Calculations on a Zn atom (bonded to 4 O; 3.58 Å from the defect) at an O vacancy holding two H (charge +2; as one H on metal and a hydroxyl; the missing O was bonded to 2 In and 2 Zn; nearest metals Zn at 1.9 Å, In at 2.4 Å, Zn at 2.7 Å, In at 2.7 Å and Zn at 3.1 Å) in amorphous In-Zn oxide (In:Zn = 1:2) with LAK on r2SCAN geometries (remark: such values missed their lab check; a learned potential made the glass) yield a ⁶⁷Zn C_Q of 25.7 MHz.

With HSE06 on r2SCAN geometries, we obtain for a Zn atom (bonded to 4 O; 3.68 Å from the defect) at an O vacancy (charge 0; the missing O was bonded to 2 Ga and 1 Zn; nearest metals Zn at 1.5 Å, Ga at 1.9 Å, Ga at 2.4 Å, Ga at 2.9 Å and Zn at 3.2 Å) in amorphous gallium zinc oxide with an atomic Ga:Zn ratio of 1:2 (remark: such values missed their lab check; a learned potential made the glass; includes a lasting rearrangement of the glass) a ⁶⁷Zn C_Q of 33.9 MHz.

With r2SCAN with semicore states, we obtain for a Zn atom (bonded to 4 O at 1.86 to 2.25 Å) in amorphous In-Ga-Zn oxide (In:Ga:Zn = 1:3:6) (defect-free, quenched sample 8) (remark: such values missed their lab check; a learned potential made the glass; the sign means little, as η is near 1) a ⁶⁷Zn C_Q of -35.5 MHz.

Calculations on a Zn atom (bonded to 4 O; 3.10 Å from the defect) at an O vacancy (charge 0; the missing O was bonded to 2 Ga and 1 Zn; nearest metals Ga at 1.3 Å, Ga at 1.5 Å, Zn at 2.6 Å, Zn at 3.1 Å and Zn at 3.1 Å) in amorphous gallium zinc oxide with an atomic Ga:Zn ratio of 1:5 with HSE06 on r2SCAN geometries (remark: such values missed their lab check; a learned potential made the glass) yield a ⁶⁷Zn C_Q of 11.4 MHz.

Calculations on a Zn atom (bonded to 4 O; 3.73 Å from the defect) at an O vacancy (charge +2; the missing O was bonded to 1 In and 2 Ga; nearest metals Ga at 1.8 Å, In at 2.4 Å, Ga at 2.7 Å, Ga at 3.2 Å and In at 3.6 Å) in amorphous In-Ga-Zn oxide (In:Ga:Zn = 1:1:2) with LAK on r2SCAN geometries (remark: such values missed their lab check; a learned potential made the glass) yield a ⁶⁷Zn C_Q of 30.9 MHz.

Calculations on a Zn atom (bonded to 4 O at 1.99 to 2.09 Å) (the lower in coupling of 2 such) in amorphous indium zinc oxide with an atomic In:Zn ratio of 1:5 (defect-free, quenched sample 6) with r2SCAN with semicore states (remark: such values missed their lab check; a learned potential made the glass) yield a ⁶⁷Zn C_Q of -21.1 MHz.

With HSE06 on r2SCAN geometries, we obtain for a Zn atom (bonded to 4 O; 3.56 Å from the defect) at an O vacancy holding one H (charge +1; as H on metal; the missing O was bonded to 2 In and 1 Ga; nearest metals In at 2.1 Å, In at 2.3 Å, Ga at 2.7 Å, Zn at 3.0 Å and Ga at 3.2 Å) in amorphous In-Ga-Zn-O (In:Ga:Zn = 2:1:3) (remark: such values missed their lab check; a learned potential made the glass; includes a lasting rearrangement of the glass) a ⁶⁷Zn C_Q of 22.2 MHz.

With DFT-r2SCAN, we obtain for a Zn atom (bonded to 3 O; 3.79 Å from the defect) at interstitial H (charge -1; as H on metal; nearest metals Ga at 1.6 Å, Zn at 2.1 Å, Zn at 2.8 Å, Ga at 2.9 Å and Zn at 3.5 Å) in amorphous gallium zinc oxide with an atomic Ga:Zn ratio of 2:1 (remark: such values missed their lab check; a learned potential made the glass; usually not the lowest form at this charge; includes a lasting rearrangement of the glass) a ⁶⁷Zn C_Q of 59.2 MHz and an electric field gradient asymmetry parameter of 0.35.

Calculations on a Zn atom (bonded to 4 O at 1.89 to 2.09 Å) in amorphous In-Zn oxide (In:Zn = 1:3) (defect-free, quenched sample 7) with r2SCAN with semicore states (remark: such values missed their lab check; a learned potential made the glass) yield a ⁶⁷Zn C_Q of 25.4 MHz.

Calculations on a Zn atom (bonded to 4 O; 3.60 Å from the defect) at interstitial H (charge +1; as a hydroxyl; nearest metals Ga at 2.4 Å, Zn at 2.6 Å, Ga at 2.7 Å, Zn at 2.9 Å and Ga at 3.1 Å) in amorphous gallium zinc oxide with an atomic Ga:Zn ratio of 1:1 with LAK on r2SCAN geometries (remark: such values missed their lab check; a learned potential made the glass) yield a ⁶⁷Zn C_Q of -20.6 MHz.

Calculations on a Zn atom (with a share of the trapped electrons; neighbours O at 1.99, 2.00 and 2.02 Å; nearest metal Ga at 2.44 Å; 1.86 Å from the defect) at an O vacancy with one H 3.4 Å away (charge -1; as H on metal; the missing O was bonded to 3 In and 1 Ga; the metals nearest to the vacant site are Ga at 1.5 Å, Zn at 1.9 Å, Ga at 2.2 Å, Zn at 3.2 Å and Ga at 3.3 Å) in amorphous InGaZnO4 with LAK on r2SCAN geometries (remark: such values missed their lab check; a learned potential made the glass; metals trap two of the electrons, and in HSE06 such forms are almost never as stable as charge +1) yield a ⁶⁷Zn C_Q of -19.1 MHz and an electric field gradient asymmetry parameter of 0.46.

Calculations on a Zn atom (bonded to 4 O; 2.46 Å from the defect) at interstitial H (charge -1; as a hydroxyl; nearest metals Zn at 2.5 Å, In at 2.5 Å, Zn at 2.5 Å, In at 2.9 Å and Zn at 3.1 Å) in amorphous In-Zn oxide (In:Zn = 2:1) with LAK on r2SCAN geometries (remark: such values missed their lab check; a learned potential made the glass; it may ionize in a larger cell; metals trap two of the electrons, and in HSE06 such forms are almost never as stable as charge +1) yield a ⁶⁷Zn C_Q of 16.2 MHz.